MgZnSSe (P63mc), neutral vacant Mg site, 32-site supercell by optB88-vdW (remark: doubtful: the moment doesn't fit the electron count, so bands are partly filled on this k-mesh) => calculated maximum bandgap in the neighbourhood of the Fermi energy 2.048 eV, calculated E_LUMO − E_HOMO 0.000 eV
Pd5Cu3 (Cmmm), neutral Pd vacancy (site 2 of 3), 32-atom cell, Pd-rich by HSE (remark: doubtful: it includes the strain energy of another functional's geometry) => defect formation enthalpy ΔH_f 1.3 eV
Zn2HgBiI3 (Pm) by r²SCAN => average volume per atom 38 Å^3/atom
Y3Rh2AgIn3 (P-62m) by r²SCAN+rVV10 => E_f -0.7 eV/atom